Calculated properties

A neutral missing phosphorus atom (v$_\text{P}$) (site 2 of 4) in Ta$_3$NbP$_4$ (space group Pmm2, No. 25) (32-atom simulation cell, with respect to the elemental phases) was studied in DFT (PBEsol), where its formation energy equals 4.49 eV. Sn5Si2Ge7 (space group R3m) was studied in rev-vdW-DF2, where its density of states within about 0.4 eV of the Fermi level equals 0.118 states/eV per atom. A neutral Ba vacancy (13-fold site) in Ba4Ni (space group Fdd2) (30-atom cell) was studied in r2SCAN+rVV10, where its density of states within about 0.4 eV of the Fermi level equals 0.967 states/eV per atom. yttrium scandate (space group Pmn2$_1$, No. 31) was studied in HSE06 hybrid DFT, where its calculated band gap equals 3.74 eV. In the lab, YScO3 (phase not stated) shows a band gap of 5.8 eV (film, co-sputtered on Ge). the FePt$_5$ (10$\bar{1}$0) surface (space group P$\bar{6}$2m, No. 189) (4.1 Å slab) was studied in r2SCAN meta-GGA, where its surface energy equals 2.13 J/m2. Within AM05, lead incorporated on the bismuth sublattice (Pb$_\text{Bi}$) in Ca$_2$BiSbO$_6$ (space group R3, No. 146) (1 out of 4) is found to have a net spin moment of the cell of 0.977 μB and a largest spin moment on one atom of 0.205 μB. In4SiCS2 (space group I-42m) was studied in DFT-LDA, where its volume equals 23.1 Å³/atom. Within GFN1-xTB (tight binding), a neutral Ti-on-Mo antisite (site 3 of 3) in TiMo3S6Se2 (space group Pm) (24-atom cell) (remark: doubtful: it relaxed to a cell whose proportions differ from the given one's by over 8%) is found to have a density of states within about 0.4 eV of the Fermi level of 0.686 states/eV per atom. Within HSE12, Ni2TbB2C (space group #139) is found to have a magnetic moment of 1.10 μB/atom. HgZnO2 (space group R-3m) was studied in PBE0, where its calculated band gap equals 3.09 eV. the Au$_4$Ag$_3$Sn$_2$ (100) surface (space group C2/m, No. 12) (13.1 Å slab) was studied in HSE06 hybrid DFT, where its density of states within about 0.2 eV of the Fermi level equals 0.256 states/eV per atom. A neutral missing indium atom (v$_\text{In}$) (9-fold site) in IrIn$_5$ (space group I4/mcm, No. 140) (iridium-rich, 24 atoms/cell) was studied in DFT-LDA (remark: doubtful: it includes the strain energy of another functional's geometry), where its formation energy equals 0.56 eV. Aluminum incorporated on the cadmium sublattice (Al$_\text{Cd}$) in CdHgSeTe (space group P$\bar{4}$m2, No. 115) (1 out of 8) was studied in HSE06 hybrid DFT, where its calculated widest gap near the Fermi level equals 0.418 eV and its calculated gap between filled and empty levels equals 0.000 eV. Within DFT (PBEsol), the neutral hydrogen interstitial (H$_\text{i}$) in ScSeS (space group C2/m, No. 12) (36-atom simulation cell, with respect to the elemental phases) is found to have a formation energy of 0.58 eV. Within MEAM (force field), Ti$_4$N$_3$ (space group R$\bar{3}$m, No. 166) is found to have a lowest optical phonon at the zone centre (negative if imaginary) of 133.9 cm⁻¹. Within OFR2, SrMg$_{11}$Pt (space group C2/m, No. 12) is found to have a density of states within about 0.4 eV of the Fermi level of 0.491 states/eV per atom. Gallium incorporated on the iron sublattice (Ga$_\text{Fe}$) (next to 8 Fe) in D03 triiron aluminide (4.17% Ga-doped) was studied in PBEsol+DMFT, where its largest lasting moment of a d shell in the paramagnet equals 2.327 μB and its largest instantaneous moment of a d shell equals 2.618 μB. In$_2$BNP$_2$ (space group P3m1, No. 156) was studied in DFT (PBEsol), where its density of states within about 0.4 eV of the Fermi level equals 0.105 states/eV per atom. BaMgZr$_2$O$_6$ (space group I$\bar{4}$2m, No. 121) was studied in SevenNet-0+D3(BJ) (machine-learned potential), where its highest zone-centre vibration of the computed cell equals 792.1 cm⁻¹. the Zr$_2$Ti$_3$Si$_4$ (010) surface (space group P2$_1$/c, No. 14) (6.8 Å slab) was studied in HSE06 hybrid DFT (remark: doubtful: it includes the strain energy of another functional's geometry), where its surface energy equals 2.54 J/m2. Within HSE12s, cadmium incorporated on the silver sublattice (Cd$_\text{Ag}$) (next to 2 Ag and 10 Au) in Au$_7$Ag$_3$ (space group C2/m, No. 12) (16.7% Cd-doped) (remark: doubtful: the k-mesh, or the interpolation on it, may be too coarse) is found to have a density of states within about 0.4 eV of the Fermi level of 0.215 states/eV per atom. Within DFT-LDA, tin incorporated on the aluminum sublattice (Sn$_\text{Al}$) (12-fold site) in IrCuAl$_2$ (space group Cmme, No. 67) (1 out of 24) (remark: doubtful: it includes the strain energy of another functional's geometry) is found to have a substitution energy of 2.58 eV. The (010) surface of AgIn5 (space group Cmmm) (19.6 Å film) was studied in DFT-LDA (remark: doubtful: it includes the strain energy of another functional's geometry), where its surface energy equals 0.45 J/m2. Y3Au2Al (space group P4/mmm) was studied in HSE12, where its density of states within about 0.4 eV of the Fermi level equals 0.403 states/eV per atom. Within MACE-MPA-0 (machine-learned potential), the Ir$_2$InGa (110) surface (space group P4/mmm, No. 123) (8.4 Å slab) is found to have a surface energy of 1.37 J/m2. Within mBEEF, a sheet of OsTlOCl4 (space group C2/m) (1 layer) (remark: doubtful) is found to have a work function of 6.91 eV. Within DFT (PBEsol), the MgRhIn$_2$ (001) surface (space group Cmcm, No. 63) (4.2 Å slab) (remark: doubtful) is found to have a density of states within about 0.2 eV of the Fermi level of 0.959 states/eV per atom. Beryllium incorporated on the silicon sublattice (Be$_\text{Si}$) in B20 nickel monosilicide (space group P2$_1$3, No. 198) (1 out of 16) was studied in r2SCAN meta-GGA, where its substitution energy equals -1.26 eV. Within DFT (PBEsol), a neutral missing tungsten atom (v$_\text{W}$) (site 1 of 2) in TaW$_3$Mo$_4$ (space group Pmmm, No. 47) (32-site supercell) is found to have a density of states within about 0.4 eV of the Fermi level of 0.591 states/eV per atom. Within HSE06 hybrid DFT, the Pt$_6$Ag$_5$ (100) surface (space group C2/m, No. 12) (7.4 Å slab) is found to have a calculated band gap of 0.00 eV. A neutral missing zirconium atom (v$_\text{Zr}$) (site 1 of 2) in HfZr$_3$O$_8$ (space group C222, No. 21) (36-atom simulation cell, with respect to the elemental phases) was studied in MACE-MPA-0 (machine-learned potential), where its formation energy equals 15.13 eV. Within DFT (PBEsol), Ba$_3$RaTe$_4$ (space group Pm$\bar{3}$m, No. 221) is found to have a longitudinal speed of sound in a polycrystal of 3.132 km/s, a transverse speed of sound in a polycrystal of 1.763 km/s and an elastic Debye temperature of 166.9 K.